First-principles data

[B1WC] Ba2ZnSeO6 (No. 225), (001) plane strained biaxially by +1.2%: calculated minimum direct band gap = 1.194 eV, energy relative to the unstrained structure = 1.250 meV per atom, mean in-plane stress (negative in compression) = 1.455 GPa
[DFT-HSE06] Li2PbBr4 (No. 12): calculated minimum direct band gap = 4.311 eV
[DFT (LDA)] Ga3AlAs2Sb2 (Pmm2), on the lattice of Ga3AlP2Sb2: calculated minimum direct band gap = 0.202 eV
[GW (G0W0 from PBE)] In2O3 (No. 60), uniaxially strained by +1.5% along [010]: calculated minimum direct band gap = 1.780 eV [experimental value: In2O3 (Ia-3): optical gap = 3.75 eV (undoped)]